Simulation summary

Compound; Case; Method; Remark; Result
gas-phase dissociation WPhF5⁻ → WPhF4⁻ + F; -; ωB97M-V//ωB97X-D3(BJ); not checked against measurements; dissociation energy at 0 K 5.06 eV
O vacancy near the HfO2-on-Si(001) interface after F addition to the defect; 0.3 Å into the amorphous HfO2 from interface 1, the upper (001) face of Si against HfO2; r²SCAN; "one site in one model; not checked against measurements"; E_bind of F (isolated-atom reference, positive = stable against loss of the atom), same charge +1 with and without the atom 6.35 eV
gaseous W(CF3)Cl5⁻; doublet, anion of: pentachloro(trifluoromethyl)tungsten; ωB97X-D3(BJ); -; "lowest Hirshfeld spin population among the chlorine atoms -0.01; highest chlorine atomic spin population (Hirshfeld) 0.08"
porous OSG (SiCOH) network of composition Si27C18O45H54 with three Si atoms for every two methyl groups; reaction Si-CH3 + NH3 → Si-NH2 + CH4 of one molecule with one Si-CH3 bond, mean value for 3 representative bonds; r²SCAN on r²SCAN+rVV10 geometries; "barely checked against measurements; the glass is a bond-switching model; probably about 0.2 eV too low, to judge by coupled cluster on molecules"; "energy of the transition state with respect to the separated reactants (free molecule and glass) 2.32 eV; transition-state energy above the molecule's lowest state beside the bond 2.51 eV"
reaction Zn(Me-amd)* → Zn* + Me-amd* on Ni(111); Me-amd: N,N'-dimethylacetamidinate; optB88-vdW//rev-vdW-DF2; the same calculation in rev-vdW-DF2 missed its lab check; activation energy from the adsorbed reactant 0.23 eV
interstitial H at the coincidence interface of C54 TiSi2(001) with Si-terminated 3C-SiC(111); one solute per 0.59 nm² of interface, 3:7 surface-cell match, rotation angle 10.7°, SiC under 1.6% and 1% in-plane strain, a shortest, c longest; r²SCAN; "this method missed its lab check; an idealized interface, with no sites tried inside the SiC"; "Δ(2γ_int) per solute atom in the Rice-Wang model, solute on the TiSi2 fracture surface (negative = embrittling) -0.49 eV; solute-induced change in the work of separation per unit area, with the solute left on the TiSi2 fracture surface -0.13 J/m^2"
Al-terminated NiAl(100) surface with one Al atom at 5.7 Å depth replaced by N; structural relaxation displaces nitrogen from the site; rev-vdW-DF2; run without spin, though it may be magnetic; "z(N) − z(top atoms of clean surface) -4.06 Å; shift of N from its lattice site 2.30 Å; distance from the nitrogen atom to its nearest nickel neighbor 1.87 Å; distance from the nitrogen atom to its nearest aluminum neighbor 1.88 Å; net Bader charge of N -1.98 e; max. host atom displacement 0.41 Å"
amorphous hydrogenated silicon with 10 at.% hydrogen content (simulated as H12Si108); reaction Si-H + H2O → Si-OH + H2 of one molecule with one Si-H bond, at the bond with the lowest-energy activated complex found; r²SCAN+rVV10; "barely checked against measurements; a learned potential made the glass; probably about 0.2 eV too low, to judge by coupled cluster on molecules"; transition-state energy above the molecule's lowest state beside the bond 1.61 eV